First-principles data

We ran DFT-r2SCAN on Tl2CeF6 (Immm) and found that its mean Bader effective charge Q$_B$ of Tl is 0.92 e, its mean Bader effective charge Q$_B$ of Ce is 2.65 e and its mean Bader effective charge Q$_B$ of F is -0.75 e.
We ran DFT-r2SCAN on Cd$_2$OS (Cmc2$_1$, orthorhombic) and found that its mean Bader effective charge Q$_B$ of Cd is 1.10 e, its mean Bader effective charge Q$_B$ of O is -1.21 e and its mean Bader effective charge Q$_B$ of S is -0.99 e.
We ran DFT-r2SCAN on Rb$_2$CaPuO$_6$ (Fm$\bar{3}$m, cubic) and found that its mean Bader effective charge Q$_B$ of Rb is 0.86 e, its mean Bader effective charge Q$_B$ of Ca is 1.63 e, its mean Bader effective charge Q$_B$ of Pu is 2.81 e and its mean Bader effective charge Q$_B$ of O is -1.03 e.
When CaNiIrGe$_2$ (I$\bar{4}$m2, tetragonal) is calculated with DFT-r2SCAN, the mean Bader effective charge Q$_B$ of Ca is 1.42 e, the mean Bader effective charge Q$_B$ of Ni is -0.09 e, the mean Bader effective charge Q$_B$ of Ir is -1.04 e and the mean Bader effective charge Q$_B$ of Ge is -0.14 e.
We ran DFT-r2SCAN on ZrTiMo (Imma, orthorhombic) and found that its mean Bader effective charge Q$_B$ of Zr is 0.99 e, its mean Bader effective charge Q$_B$ of Ti is 0.61 e and its mean Bader effective charge Q$_B$ of Mo is -1.59 e.
We ran DFT-r2SCAN on Y$_3$RhAg$_2$ (P$\bar{3}$m1, trigonal) and found that its mean Bader effective charge Q$_B$ of Y is 1.60 e, its mean Bader effective charge Q$_B$ of Rh is -2.08 e and its mean Bader effective charge Q$_B$ of Ag is -1.36 e.
When Ta$_2$V$_4$Ga$_3$N$_3$ (C2/c, monoclinic) is calculated with DFT-r2SCAN, the mean Bader effective charge Q$_B$ of Ta is 1.44 e, the mean Bader effective charge Q$_B$ of V is 1.16 e, the mean Bader effective charge Q$_B$ of Ga is -0.71 e and the mean Bader effective charge Q$_B$ of N is -1.79 e.
We ran DFT-r2SCAN on Zr$_4$AlSnN$_2$ (P$\bar{6}$m2, hexagonal) and found that its mean Bader effective charge Q$_B$ of Zr is 1.47 e, its mean Bader effective charge Q$_B$ of Al is -0.96 e, its mean Bader effective charge Q$_B$ of Sn is -1.01 e and its mean Bader effective charge Q$_B$ of N is -1.95 e.
When Rb2TlAgCl4 (Cmcm) is calculated with r2SCAN+rVV10, the mean Bader effective charge Q$_B$ of Rb is 0.84 e, the mean Bader effective charge Q$_B$ of Tl is 0.77 e, the mean Bader effective charge Q$_B$ of Ag is 0.53 e and the mean Bader effective charge Q$_B$ of Cl is -0.75 e.
We ran DFT-r2SCAN on Ag$_5$Ga$_2$Sn (Immm, orthorhombic) and found that its mean Bader effective charge Q$_B$ of Ag is -0.10 e, its mean Bader effective charge Q$_B$ of Ga is 0.18 e and its mean Bader effective charge Q$_B$ of Sn is 0.13 e.
When Zr3CoP2 (Pnma) is calculated with DFT-r2SCAN, the mean Bader effective charge Q$_B$ of Zr is 1.39 e, the mean Bader effective charge Q$_B$ of Co is -0.80 e and the mean Bader effective charge Q$_B$ of P is -1.68 e.
We ran r2SCAN+rVV10 on C$_6$H$_8$CuIN$_2$ (P2$_1$/c, monoclinic) and found that its mean Bader effective charge Q$_B$ of N is -1.22 e, its mean Bader effective charge Q$_B$ of H is 0.15 e, its mean Bader effective charge Q$_B$ of Cu is 0.52 e, its mean Bader effective charge Q$_B$ of C is 0.21 e and its mean Bader effective charge Q$_B$ of I is -0.54 e.
We ran DFT-r2SCAN on Cu$_3$Al (Pm$\bar{3}$n, cubic) and found that its mean Bader effective charge Q$_B$ of Cu is -0.53 e and its mean Bader effective charge Q$_B$ of Al is 1.60 e.
When La$_2$Co$_{15}$Cu$_2$ (R$\bar{3}$m, rhombohedral) is calculated with DFT-r2SCAN, the mean Bader effective charge Q$_B$ of La is 1.45 e, the mean Bader effective charge Q$_B$ of Co is -0.18 e and the mean Bader effective charge Q$_B$ of Cu is -0.13 e.
We ran DFT-r2SCAN on K$_2$Li$_2$SeS (P4mm, tetragonal) and found that its mean Bader effective charge Q$_B$ of K is 0.78 e, its mean Bader effective charge Q$_B$ of Li is 0.88 e, its mean Bader effective charge Q$_B$ of Se is -1.64 e and its mean Bader effective charge Q$_B$ of S is -1.67 e.
We ran DFT-r2SCAN on Y2Pt4AgGa3 (P-4m2) and found that its mean Bader effective charge Q$_B$ of Y is 1.86 e, its mean Bader effective charge Q$_B$ of Pt is -1.21 e, its mean Bader effective charge Q$_B$ of Ag is -0.15 e and its mean Bader effective charge Q$_B$ of Ga is 0.42 e.
We ran r2SCAN+rVV10 on C$_{16}$H$_{15}$IN$_2$ (P$\bar{1}$, triclinic) and found that its mean Bader effective charge Q$_B$ of C is 0.12 e, its mean Bader effective charge Q$_B$ of H is 0.10 e, its mean Bader effective charge Q$_B$ of N is -1.35 e and its mean Bader effective charge Q$_B$ of I is -0.73 e.
We ran DFT-r2SCAN on CuScSnSe$_3$ (Pnma, orthorhombic) and found that its mean Bader effective charge Q$_B$ of Cu is 0.39 e, its mean Bader effective charge Q$_B$ of Sc is 1.77 e, its mean Bader effective charge Q$_B$ of Sn is 0.95 e and its mean Bader effective charge Q$_B$ of Se is -1.04 e.
When K$_{10}$PbHf$_3$Mo$_{12}$O$_{48}$ (R$\bar{3}$, rhombohedral) is calculated with DFT-r2SCAN, the mean Bader effective charge Q$_B$ of K is 0.90 e, the mean Bader effective charge Q$_B$ of Pb is 1.55 e, the mean Bader effective charge Q$_B$ of Hf is 2.78 e, the mean Bader effective charge Q$_B$ of Mo is 2.71 e and the mean Bader effective charge Q$_B$ of O is -1.07 e.
We ran DFT-r2SCAN on ZrTaNbIr (F$\bar{4}$3m, cubic) and found that its mean Bader effective charge Q$_B$ of Zr is 1.38 e, its mean Bader effective charge Q$_B$ of Ta is 0.73 e, its mean Bader effective charge Q$_B$ of Nb is 0.04 e and its mean Bader effective charge Q$_B$ of Ir is -2.15 e.
When BaZn2Ga2 (I4/mmm) is calculated with DFT-r2SCAN, the mean Bader effective charge Q$_B$ of Ba is 1.21 e, the mean Bader effective charge Q$_B$ of Zn is -0.33 e and the mean Bader effective charge Q$_B$ of Ga is -0.28 e.
When Rb4Ce3BiS8 (R-3m) is calculated with r2SCAN+rVV10, the mean Bader effective charge Q$_B$ of Rb is 0.80 e, the mean Bader effective charge Q$_B$ of Ce is 1.89 e, the mean Bader effective charge Q$_B$ of Bi is 1.38 e and the mean Bader effective charge Q$_B$ of S is -1.28 e.
When monoclinic CaPb₂US₆ (P2₁/c) is calculated with r2SCAN+rVV10, the mean Bader effective charge Q$_B$ of Ca is 1.52 e, the mean Bader effective charge Q$_B$ of Pb is 1.14 e, the mean Bader effective charge Q$_B$ of U is 2.20 e and the mean Bader effective charge Q$_B$ of S is -1.00 e.
We ran r2SCAN+rVV10 on Hg$_2$BeTe$_3$ (Cmc2$_1$, orthorhombic) and found that its mean Bader effective charge Q$_B$ of Hg is 0.18 e, its mean Bader effective charge Q$_B$ of Be is 1.55 e and its mean Bader effective charge Q$_B$ of Te is -0.63 e.
We ran DFT-r2SCAN on Ra$_2$Ag$_5$CmS$_6$ (C2/m, monoclinic) and found that its mean Bader effective charge Q$_B$ of Ag is 0.33 e, its mean Bader effective charge Q$_B$ of Ra is 1.52 e, its mean net atomic charge of curium from Bader analysis is 1.85 e and its mean Bader effective charge Q$_B$ of S is -1.09 e.
When TaW$_8$Mo$_3$ (C2/m, monoclinic) is calculated with DFT-r2SCAN, the mean Bader effective charge Q$_B$ of Ta is 0.74 e, the mean Bader effective charge Q$_B$ of W is -0.14 e and the mean Bader effective charge Q$_B$ of Mo is 0.14 e.
We ran DFT-r2SCAN on Sc$_5$Sb$_2$ (Cmcm, orthorhombic) and found that its mean Bader effective charge Q$_B$ of Sc is 0.91 e and its mean Bader effective charge Q$_B$ of Sb is -2.16 e.
When LaCu$_2$AlGe (P4/nmm, tetragonal) is calculated with DFT-r2SCAN, the mean Bader effective charge Q$_B$ of La is 1.52 e, the mean Bader effective charge Q$_B$ of Cu is -0.94 e, the mean Bader effective charge Q$_B$ of Al is 1.02 e and the mean Bader effective charge Q$_B$ of Ge is -0.66 e.
We ran r2SCAN+rVV10 on Ba$_3$La$_4$Te$_8$ (C2/m, monoclinic) and found that its mean Bader effective charge Q$_B$ of Ba is 1.33 e, its mean Bader effective charge Q$_B$ of La is 1.67 e and its mean Bader effective charge Q$_B$ of Te is -1.33 e.
When Hf2WFe5B2 (P4/mbm) is calculated with DFT-r2SCAN, the mean Bader effective charge Q$_B$ of Hf is 1.62 e, the mean Bader effective charge Q$_B$ of W is 0.25 e, the mean Bader effective charge Q$_B$ of Fe is -0.39 e and the mean Bader effective charge Q$_B$ of B is -0.77 e.
We ran DFT-r2SCAN on Zr3NiGe3 (C2/m) and found that its mean Bader effective charge Q$_B$ of Zr is 1.41 e, its mean Bader effective charge Q$_B$ of Ni is -0.71 e and its mean Bader effective charge Q$_B$ of Ge is -1.17 e.
We ran r2SCAN+U on LaMnO$_3$ (Pnma, orthorhombic) and found that its mean Bader effective charge Q$_B$ of La is 2.15 e, its mean Bader effective charge Q$_B$ of Mn is 1.79 e and its mean Bader effective charge Q$_B$ of O is -1.31 e.